DFT results

Boltzmann equation in r2SCAN, with Ni's mass set to 7 predicts that monoclinic F<sub>8</sub>Li<sub>2</sub>Ni<sub>3</sub> in C2/m (temperature: 300, mass of: Ni, mass: 7.0) (remark: without scattering by spins) has an average lattice thermal conductivity at 300 K (BTE, r2SCAN) with the atomic mass of one element changed of 11.98 W/(m·K), a r2SCAN Boltzmann-transport lattice thermal conductivity κ<sub>l</sub> along the best-conducting direction at 300 K after mass substitution on one element of 16.10 W/(m·K), a smallest principal component of the lattice thermal conductivity tensor at 300 K from the Boltzmann transport equation with r²SCAN and a modified mass for one element of 5.11 W/(m·K), a κ<sub>L</sub>,max/κ<sub>L</sub>,min at 300 K (r²SCAN, BTE, mass of one element modified) of 3.15, a r2SCAN BTE isotope-pure κ<sub>ph</sub> at T = 300 K, averaged over directions, with one element assigned a different mass of 12.02 W/(m·K) and a κ<sub>ph</sub>,a (300 K, r2SCAN BTE, modified mass for one atomic species) of 6.63 W/(m·K).
Boltzmann equation in r2SCAN, with Mg's mass set to 91.2 gives tetragonal MgN<sub>2</sub>Zr in I4<sub>1</sub>/amd (temperature: 300, mass of: Mg, mass: 91.2) an average lattice thermal conductivity at 300 K (BTE, r2SCAN) with the atomic mass of one element changed of 10.31 W/(m·K), a r2SCAN Boltzmann-transport lattice thermal conductivity κ<sub>l</sub> along the best-conducting direction at 300 K after mass substitution on one element of 11.32 W/(m·K), a smallest principal component of the lattice thermal conductivity tensor at 300 K from the Boltzmann transport equation with r²SCAN and a modified mass for one element of 8.31 W/(m·K), a κ<sub>L</sub>,max/κ<sub>L</sub>,min at 300 K (r²SCAN, BTE, mass of one element modified) of 1.36, a r2SCAN BTE isotope-pure κ<sub>ph</sub> at T = 300 K, averaged over directions, with one element assigned a different mass of 10.79 W/(m·K) and a mean relative phonon linewidth at 300 K (BTE, r2SCAN, one element's mass changed) of 1.80 %.
Boltzmann equation in r2SCAN, with As's mass set to 35.6 gives AlAs (temperature: 300, mass of: As, mass: 35.6) an average lattice thermal conductivity at 300 K (BTE, r2SCAN) with the atomic mass of one element changed of 92.10 W/(m·K), a r2SCAN Boltzmann-transport lattice thermal conductivity κ<sub>l</sub> along the best-conducting direction at 300 K after mass substitution on one element of 92.10 W/(m·K), a smallest principal component of the lattice thermal conductivity tensor at 300 K from the Boltzmann transport equation with r²SCAN and a modified mass for one element of 92.10 W/(m·K), a κ<sub>L</sub>,max/κ<sub>L</sub>,min at 300 K (r²SCAN, BTE, mass of one element modified) of 1.00, a r2SCAN BTE isotope-pure κ<sub>ph</sub> at T = 300 K, averaged over directions, with one element assigned a different mass of 92.10 W/(m·K) and a mean relative phonon linewidth at 300 K (BTE, r2SCAN, one element's mass changed) of 0.36 %.
Boltzmann equation in r2SCAN+rVV10, with Ag's mass set to 63.5 predicts that tetragonal Ag<sub>2</sub>CdGeTe<sub>4</sub> in I-4 (temperature: 300, grain: 20, mass of: Ag, mass: 63.5) has an average lattice thermal conductivity at 300 K (BTE, r2SCAN) with the atomic mass of one element changed of 0.97 W/(m·K), a r2SCAN Boltzmann-transport lattice thermal conductivity κ<sub>l</sub> along the best-conducting direction at 300 K after mass substitution on one element of 0.98 W/(m·K), a smallest principal component of the lattice thermal conductivity tensor at 300 K from the Boltzmann transport equation with r²SCAN and a modified mass for one element of 0.95 W/(m·K), a κ<sub>L</sub>,max/κ<sub>L</sub>,min at 300 K (r²SCAN, BTE, mass of one element modified) of 1.03, a r2SCAN BTE isotope-pure κ<sub>ph</sub> at T = 300 K, averaged over directions, with one element assigned a different mass of 0.98 W/(m·K) and a mean relative phonon linewidth at 300 K (BTE, r2SCAN, one element's mass changed) of 5.09 %.
Boltzmann equation in r2SCAN, with Ca's mass set to 137.3 predicts that rhombohedral Ca<sub>4</sub>O<sub>6</sub>Ru in R-3c (temperature: 300, mass of: Ca, mass: 137.3) (remark: without scattering by spins) has an average lattice thermal conductivity at 300 K (BTE, r2SCAN) with the atomic mass of one element changed of 3.80 W/(m·K), a r2SCAN Boltzmann-transport lattice thermal conductivity κ<sub>l</sub> along the best-conducting direction at 300 K after mass substitution on one element of 4.78 W/(m·K), a smallest principal component of the lattice thermal conductivity tensor at 300 K from the Boltzmann transport equation with r²SCAN and a modified mass for one element of 3.31 W/(m·K), a κ<sub>L</sub>,max/κ<sub>L</sub>,min at 300 K (r²SCAN, BTE, mass of one element modified) of 1.44, a r2SCAN BTE isotope-pure κ<sub>ph</sub> at T = 300 K, averaged over directions, with one element assigned a different mass of 3.84 W/(m·K) and a κ<sub>ph</sub>,a (300 K, r2SCAN BTE, modified mass for one atomic species) of 3.31 W/(m·K).
Boltzmann equation in r2SCAN, with Na's mass set to 2 predicts that orthorhombic NaO<sub>8</sub>Ta<sub>3</sub> in Ibam (temperature: 300, mass of: Na, mass: 2.0) has an average lattice thermal conductivity at 300 K (BTE, r2SCAN) with the atomic mass of one element changed of 3.64 W/(m·K), a r2SCAN Boltzmann-transport lattice thermal conductivity κ<sub>l</sub> along the best-conducting direction at 300 K after mass substitution on one element of 4.99 W/(m·K), a smallest principal component of the lattice thermal conductivity tensor at 300 K from the Boltzmann transport equation with r²SCAN and a modified mass for one element of 2.56 W/(m·K), a κ<sub>L</sub>,max/κ<sub>L</sub>,min at 300 K (r²SCAN, BTE, mass of one element modified) of 1.95, a r2SCAN BTE isotope-pure κ<sub>ph</sub> at T = 300 K, averaged over directions, with one element assigned a different mass of 3.64 W/(m·K) and a mean relative phonon linewidth at 300 K (BTE, r2SCAN, one element's mass changed) of 3.56 %.
Boltzmann equation in r2SCAN, with Ga's mass set to 27 predicts that hexagonal Ga<sub>2</sub>O<sub>4</sub>Sr in P6<sub>3</sub> (temperature: 300, mass of: Ga, mass: 27.0) has an average lattice thermal conductivity at 300 K (BTE, r2SCAN) with the atomic mass of one element changed of 1.15 W/(m·K), a r2SCAN Boltzmann-transport lattice thermal conductivity κ<sub>l</sub> along the best-conducting direction at 300 K after mass substitution on one element of 1.33 W/(m·K), a smallest principal component of the lattice thermal conductivity tensor at 300 K from the Boltzmann transport equation with r²SCAN and a modified mass for one element of 1.06 W/(m·K), a κ<sub>L</sub>,max/κ<sub>L</sub>,min at 300 K (r²SCAN, BTE, mass of one element modified) of 1.25, a r2SCAN BTE isotope-pure κ<sub>ph</sub> at T = 300 K, averaged over directions, with one element assigned a different mass of 1.16 W/(m·K) and a mean relative phonon linewidth at 300 K (BTE, r2SCAN, one element's mass changed) of 4.14 %.
Boltzmann equation in r2SCAN, with P's mass set to 74.9 predicts that monoclinic AsPSiZn in Cc (temperature: 300, mass of: P, mass: 74.9) has an average lattice thermal conductivity at 300 K (BTE, r2SCAN) with the atomic mass of one element changed of 24.12 W/(m·K), a r2SCAN Boltzmann-transport lattice thermal conductivity κ<sub>l</sub> along the best-conducting direction at 300 K after mass substitution on one element of 24.70 W/(m·K), a smallest principal component of the lattice thermal conductivity tensor at 300 K from the Boltzmann transport equation with r²SCAN and a modified mass for one element of 23.63 W/(m·K), a κ<sub>L</sub>,max/κ<sub>L</sub>,min at 300 K (r²SCAN, BTE, mass of one element modified) of 1.05, a r2SCAN BTE isotope-pure κ<sub>ph</sub> at T = 300 K, averaged over directions, with one element assigned a different mass of 25.08 W/(m·K) and a mean relative phonon linewidth at 300 K (BTE, r2SCAN, one element's mass changed) of 0.46 %.
Boltzmann equation in r2SCAN, with Mg's mass set to 100 predicts that Mg2GeO4 in Fd-3m (temperature: 300, mass of: Mg, mass: 100.0) has an average lattice thermal conductivity at 300 K (BTE, r2SCAN) with the atomic mass of one element changed of 23.68 W/(m·K), a r2SCAN Boltzmann-transport lattice thermal conductivity κ<sub>l</sub> along the best-conducting direction at 300 K after mass substitution on one element of 23.68 W/(m·K), a smallest principal component of the lattice thermal conductivity tensor at 300 K from the Boltzmann transport equation with r²SCAN and a modified mass for one element of 23.68 W/(m·K), a κ<sub>L</sub>,max/κ<sub>L</sub>,min at 300 K (r²SCAN, BTE, mass of one element modified) of 1.00, a r2SCAN BTE isotope-pure κ<sub>ph</sub> at T = 300 K, averaged over directions, with one element assigned a different mass of 24.88 W/(m·K) and a mean relative phonon linewidth at 300 K (BTE, r2SCAN, one element's mass changed) of 1.40 %.
Boltzmann equation in r2SCAN, with Hf's mass set to 48 predicts that Hf2ZrN4 in Cmcm (temperature: 300, mass of: Hf, mass: 48.0) has an average lattice thermal conductivity at 300 K (BTE, r2SCAN) with the atomic mass of one element changed of 13.47 W/(m·K), a r2SCAN Boltzmann-transport lattice thermal conductivity κ<sub>l</sub> along the best-conducting direction at 300 K after mass substitution on one element of 19.49 W/(m·K), a smallest principal component of the lattice thermal conductivity tensor at 300 K from the Boltzmann transport equation with r²SCAN and a modified mass for one element of 9.26 W/(m·K), a κ<sub>L</sub>,max/κ<sub>L</sub>,min at 300 K (r²SCAN, BTE, mass of one element modified) of 2.11, a r2SCAN BTE isotope-pure κ<sub>ph</sub> at T = 300 K, averaged over directions, with one element assigned a different mass of 13.66 W/(m·K) and a mean relative phonon linewidth at 300 K (BTE, r2SCAN, one element's mass changed) of 1.80 %.
Boltzmann equation in r2SCAN+rVV10, with Hf's mass set to 72.6 gives CdI2-type HfS<sub>2</sub> (temperature: 300, mass of: Hf, mass: 72.6) an average lattice thermal conductivity at 300 K (BTE, r2SCAN) with the atomic mass of one element changed of 17.12 W/(m·K), a r2SCAN Boltzmann-transport lattice thermal conductivity κ<sub>l</sub> along the best-conducting direction at 300 K after mass substitution on one element of 23.77 W/(m·K), a smallest principal component of the lattice thermal conductivity tensor at 300 K from the Boltzmann transport equation with r²SCAN and a modified mass for one element of 3.81 W/(m·K), a κ<sub>L</sub>,max/κ<sub>L</sub>,min at 300 K (r²SCAN, BTE, mass of one element modified) of 6.24, a r2SCAN BTE isotope-pure κ<sub>ph</sub> at T = 300 K, averaged over directions, with one element assigned a different mass of 17.20 W/(m·K) and a mean relative phonon linewidth at 300 K (BTE, r2SCAN, one element's mass changed) of 2.14 %.
Boltzmann equation in r2SCAN+rVV10, with As's mass set to 165.7 predicts that monoclinic AsCdP in C2 (temperature: 300, mass of: As, mass: 165.7) has an average lattice thermal conductivity at 300 K (BTE, r2SCAN) with the atomic mass of one element changed of 3.77 W/(m·K), a r2SCAN Boltzmann-transport lattice thermal conductivity κ<sub>l</sub> along the best-conducting direction at 300 K after mass substitution on one element of 5.21 W/(m·K), a smallest principal component of the lattice thermal conductivity tensor at 300 K from the Boltzmann transport equation with r²SCAN and a modified mass for one element of 2.99 W/(m·K), a κ<sub>L</sub>,max/κ<sub>L</sub>,min at 300 K (r²SCAN, BTE, mass of one element modified) of 1.74, a r2SCAN BTE isotope-pure κ<sub>ph</sub> at T = 300 K, averaged over directions, with one element assigned a different mass of 3.80 W/(m·K) and a mean relative phonon linewidth at 300 K (BTE, r2SCAN, one element's mass changed) of 1.40 %.
Boltzmann equation in r2SCAN, with Sn's mass set to 72.6 predicts that antiperovskite Ca<sub>3</sub>OSn in Pm-3m (temperature: 300, mass of: Sn, mass: 72.6) has an average lattice thermal conductivity at 300 K (BTE, r2SCAN) with the atomic mass of one element changed of 7.74 W/(m·K), a r2SCAN Boltzmann-transport lattice thermal conductivity κ<sub>l</sub> along the best-conducting direction at 300 K after mass substitution on one element of 7.74 W/(m·K), a smallest principal component of the lattice thermal conductivity tensor at 300 K from the Boltzmann transport equation with r²SCAN and a modified mass for one element of 7.74 W/(m·K), a κ<sub>L</sub>,max/κ<sub>L</sub>,min at 300 K (r²SCAN, BTE, mass of one element modified) of 1.00, a r2SCAN BTE isotope-pure κ<sub>ph</sub> at T = 300 K, averaged over directions, with one element assigned a different mass of 8.02 W/(m·K) and a mean relative phonon linewidth at 300 K (BTE, r2SCAN, one element's mass changed) of 1.39 %.
Boltzmann equation in r2SCAN, with Sc's mass set to 175 predicts that SrSc2S4 in Pnma (temperature: 300, mass of: Sc, mass: 175.0) has an average lattice thermal conductivity at 300 K (BTE, r2SCAN) with the atomic mass of one element changed of 3.19 W/(m·K), a r2SCAN Boltzmann-transport lattice thermal conductivity κ<sub>l</sub> along the best-conducting direction at 300 K after mass substitution on one element of 4.55 W/(m·K), a smallest principal component of the lattice thermal conductivity tensor at 300 K from the Boltzmann transport equation with r²SCAN and a modified mass for one element of 2.37 W/(m·K), a κ<sub>L</sub>,max/κ<sub>L</sub>,min at 300 K (r²SCAN, BTE, mass of one element modified) of 1.92, a r2SCAN BTE isotope-pure κ<sub>ph</sub> at T = 300 K, averaged over directions, with one element assigned a different mass of 3.20 W/(m·K) and a mean relative phonon linewidth at 300 K (BTE, r2SCAN, one element's mass changed) of 1.95 %.
Boltzmann equation in r2SCAN, with Te's mass set to 79 gives monoclinic CdCu<sub>2</sub>GeS<sub>2</sub>Te<sub>2</sub> in C2 (temperature: 300, mass of: Te, mass: 79.0) an average lattice thermal conductivity at 300 K (BTE, r2SCAN) with the atomic mass of one element changed of 3.93 W/(m·K), a r2SCAN Boltzmann-transport lattice thermal conductivity κ<sub>l</sub> along the best-conducting direction at 300 K after mass substitution on one element of 4.13 W/(m·K), a smallest principal component of the lattice thermal conductivity tensor at 300 K from the Boltzmann transport equation with r²SCAN and a modified mass for one element of 3.68 W/(m·K), a κ<sub>L</sub>,max/κ<sub>L</sub>,min at 300 K (r²SCAN, BTE, mass of one element modified) of 1.12, a r2SCAN BTE isotope-pure κ<sub>ph</sub> at T = 300 K, averaged over directions, with one element assigned a different mass of 3.96 W/(m·K) and a mean relative phonon linewidth at 300 K (BTE, r2SCAN, one element's mass changed) of 3.13 %.
Boltzmann equation in r2SCAN+rVV10, with Mg's mass set to 65.4 gives tetragonal MgMnTe<sub>2</sub> in P-4m2 (temperature: 300, mass of: Mg, mass: 65.4) (remark: without scattering by spins) an average lattice thermal conductivity at 300 K (BTE, r2SCAN) with the atomic mass of one element changed of 8.96 W/(m·K), a r2SCAN Boltzmann-transport lattice thermal conductivity κ<sub>l</sub> along the best-conducting direction at 300 K after mass substitution on one element of 9.23 W/(m·K), a smallest principal component of the lattice thermal conductivity tensor at 300 K from the Boltzmann transport equation with r²SCAN and a modified mass for one element of 8.83 W/(m·K), a κ<sub>L</sub>,max/κ<sub>L</sub>,min at 300 K (r²SCAN, BTE, mass of one element modified) of 1.05, a r2SCAN BTE isotope-pure κ<sub>ph</sub> at T = 300 K, averaged over directions, with one element assigned a different mass of 9.20 W/(m·K) and a κ<sub>ph</sub>,a (300 K, r2SCAN BTE, modified mass for one atomic species) of 8.83 W/(m·K).